Simulation summary

1. Rh(001)/P4mm-KNbO3(001)/Rh(001) junction in short circuit, 17 cation planes thick, ending in NbO2, fcc Rh strained to fit the film, abrupt single-domain model, at the interface that the polarization points toward: r2SCAN+rVV10 (remark: not checked against measurements) distance from the film's outermost cations to the electrode's first plane 1.96 Å, buckling of the electrode's first plane 0.00 Å, Bader charge of the nearer half of the electrode -0.14 e/nm², mean Bader charge of the film's outermost O -1.14 e, greatest height of the film's O beyond its outermost cations -0.11 Å
2. a shorted capacitor of polar (Pca21) HfO2 (001) between Pd(111) electrodes, 8 cation planes thick, fcc Pd strained to fit the film, abrupt single-domain model, polarization counted from cubic fluorite, at the interface that the polarization points toward: r2SCAN+rVV10 (remark: not checked against measurements; the electrode is strained by up to 5.3%; an electrode reconstructed) distance from the film's outermost cations to the electrode's first plane 2.40 Å, buckling of the electrode's first plane 0.05 Å, Bader charge of the nearer half of the electrode -2.30 e/nm², mean Bader charge of the film's outermost O -1.21 e, greatest height of the film's O beyond its outermost cations 0.26 Å
3. Al(001)/P4mm-PbTiO3(001)/Al(001) junction in short circuit, 17 cation planes thick, ending in PbO, fcc Al strained to fit the film, abrupt single-domain model, at the interface that the polarization points toward: r2SCAN+rVV10 (remark: not checked against measurements) distance from the film's outermost cations to the electrode's first plane 2.82 Å, buckling of the electrode's first plane 0.16 Å, Bader charge of the nearer half of the electrode -0.45 e/nm², mean Bader charge of the film's outermost O -1.17 e, greatest height of the film's O beyond its outermost cations -0.48 Å
4. a shorted capacitor of tetragonal (P4mm) KNbO3 (001) between LaO-ended LaNiO3(001) electrodes, 17 cation planes thick, ending in NbO2, cubic perovskite LaNiO3 strained to fit the film, abrupt single-domain model, at the interface that the polarization points toward: r2SCAN+rVV10 (remark: not checked against measurements) distance from the film's outermost cations to the electrode's first plane 2.12 Å, buckling of the electrode's first plane 0.26 Å, Bader charge of the nearer half of the electrode 0.88 e/nm², mean Bader charge of the film's outermost O -1.30 e, greatest height of the film's O beyond its outermost cations 0.17 Å
5. a shorted capacitor of tetragonal (P4mm) BaTiO3 (001) between RuO2-ended SrRuO3(001) electrodes, 17 cation planes thick, ending in BaO, cubic perovskite SrRuO3 strained to fit the film, abrupt single-domain model, at the interface that the polarization points away from: r2SCAN+rVV10 (remark: not checked against measurements) distance from the film's outermost cations to the electrode's first plane 2.06 Å, buckling of the electrode's first plane 0.09 Å, Bader charge of the nearer half of the electrode -1.10 e/nm², mean Bader charge of the film's outermost O -1.17 e, greatest height of the film's O beyond its outermost cations 0.03 Å
6. wurtzite AlN(0001) film sandwiched between two Rh(110) electrodes under short-circuit boundary conditions, 8 cation planes thick, fcc Rh strained to fit the film, abrupt single-domain model, at the interface that the polarization points toward: r2SCAN+rVV10 (remark: not checked against measurements) distance from the film's outermost cations to the electrode's first plane 1.90 Å, buckling of the electrode's first plane 0.17 Å, Bader charge of the nearer half of the electrode -6.23 e/nm², mean Bader charge of the film's outermost N -2.32 e, greatest height of the film's N beyond its outermost cations -0.54 Å
7. Pt(001)/P4mm-BaTiO3(001)/Pt(001) junction in short circuit, 17 cation planes thick, ending in BaO, at -2% biaxial strain, fcc Pt strained to fit the film, abrupt single-domain model, at the interface that the polarization points toward: r2SCAN+rVV10 (remark: not checked against measurements) distance from the film's outermost cations to the electrode's first plane 3.12 Å, buckling of the electrode's first plane 0.02 Å, Bader charge of the nearer half of the electrode -2.20 e/nm², mean Bader charge of the film's outermost O -1.24 e, greatest height of the film's O beyond its outermost cations -0.28 Å
8. WN/o-ZrO2/WN stack in short circuit ((001)-oriented Pca2_1 film, W-terminated (0001) electrodes), 8 cation planes thick, NiAs-type WN strained to fit the film, abrupt single-domain model, polarization counted from cubic fluorite, at the interface that the polarization points toward: r2SCAN+rVV10 (remark: not checked against measurements; the electrode is strained by up to 6.8%) distance from the film's outermost cations to the electrode's first plane 2.62 Å, buckling of the electrode's first plane 0.12 Å, Bader charge of the nearer half of the electrode -0.34 e/nm², mean Bader charge of the film's outermost O -1.24 e, greatest height of the film's O beyond its outermost cations 0.55 Å